When calcium interstitial at the Lomer edge dislocation in Si (No. 227) (Burgers vector 1/2⟨110⟩, line along ⟨110⟩, glide plane (001), core structure: 5/7 ring, one defect per 15.4 Å of line) is calculated with DFT (r2SCAN) (remark: the crystal between the cell's cores is strongly sheared), the dNN(Ca) at the dislocation core, q = +2 is 2.87 Å, the Löwdin atomic charge of Ca at the dislocation core (defect charge state +2) is 1.76 e, the separation between the most favourable binding site and the centre of the dislocation core in charge state +2 is 0.3 Å and the excess Voronoi volume, in the undecorated dislocation core, of the lowest-energy site for defect charge +2 is 5.0 %.